Computed values

ordered PbS0.8Se0.2 (I4/m) by AM05 (remark: doubtful: it includes the strain energy of another functional's geometry) => energy of formation -0.57 eV/atom
TiV2Mo, (110) thin film, around 9 angstroms thick, outermost titanium swapped out for hafnium by PBEsol => mean distance to the nearest neighbour 2.544 Å, height between the outermost atoms 7.018 Å, distance from a replaced site to the nearest atom of the rest of the film 2.742 Å
Sr2CoTaO6 (Fm-3m), point defect K_{Sr}, 1 out of 8 by HSE06 (remark: doubtful: the cells may be in different spin or electronic states, so their differences needn't come from the stated change) => calculated widest gap near the Fermi level 0.926 eV, calculated gap between filled and empty levels 0.000 eV, net spin moment of the cell 7 μB, largest spin moment on one atom 2.014 μB
CdSb6S8I4 (P-1), neutral S interstitial, 38-atom cell, from the pure elements by HSE06 (remark: doubtful: it includes the strain energy of another functional's geometry) => defect formation energy 0.97 eV
Ag2GeSbS4 (Pmn21), point defect Se_{S} (site 2 of 3), 1 out of 16 by PET-OMat-S (machine-learned potential) => substitution energy 0.00 eV
Sc6ZnCd4Si (Amm2) by r2SCAN => density 5.478 g/cm³, mean distance to the nearest neighbour 2.930 Å, lattice constant a 6.857 Å, lattice constant b 4.873 Å, lattice constant c 14.75 Å, mean distance from Zn to its 8 nearest neighbours 2.995 Å
In2AlP3 (P21), neutral point defect V_{P} (next to 3 Al and 1 In), 24-atom supercell by SCAN0 => calculated widest gap near the Fermi level 0.605 eV, calculated gap between filled and empty levels 0.000 eV
Pt5Ag6 (Cm), Au substituting for Pt (next to 8 Ag and 4 Pt), 1 in 15 by r2SCAN+SOC => density of states within about 0.4 eV of the Fermi level 0.489 states/eV per atom
(010) Ga3Al2As4Sb surface (Cm), thickness t = 8.2 Å by LDA (remark: doubtful: it includes the strain energy of another functional's geometry) => surface energy 0.78 J/m2
MnNi2Zn (Fm-3m) by r2SCAN+rVV10 => net moment 1.25 μB/atom
CaYCu2Ge2 (P-3m1), (11-20) surface, 4.2 Å film by PBEsol => work function 3.38 eV
CaCu6Sb4 (P3), neutral point defect V_{Sb} (7-fold site), 33-atom supercell by EV93 => density of states within about 0.4 eV of the Fermi level 0.327 states/eV per atom